r2SCAN+rVV10 predicts that Tl16Hg7MoTe16 (Cm) has a density of 8.46 g/cm³, an energy above competing phases of 98 meV/atom and a cohesive energy of 2.41 eV/atom. DFT (r2SCAN) predicts that Ba2Cu2ZrSe5 (C2/m) has a shear modulus of 27 GPa and a Young's modulus of 70 GPa. r2SCAN+rVV10 predicts that Nb3WSe8 (niobium tungsten selenide) (Cm, monoclinic) has a volume of 22 Å³/atom. DFT (r2SCAN) gives SrNiGe (strontium nickel germanide) (Pnma, orthorhombic) a shear modulus of 29 GPa and a Young's modulus of 73 GPa. DFT (r2SCAN) predicts that Y2ZnSi3 (yttrium zinc silicide) (Fddd, orthorhombic) has a formation energy of -0.7 eV/atom. DFT (r2SCAN) gives the Li-Y-Cu compound Li3YCu8 (P3m1, trigonal) (remark: −2.32 eV on another face) an adsorption energy of S by r2SCAN of -3.00 eV. DFT (r2SCAN) gives zinc-blende AlAs (F-43m) a shear modulus of 45 GPa and a Young's modulus of 113 GPa. Experimentally, it has a shear modulus of 44 GPa and a Young's modulus of 116 GPa. DFT (r2SCAN) gives SrAlSiN3 (P21, monoclinic) a bulk modulus of 172 GPa.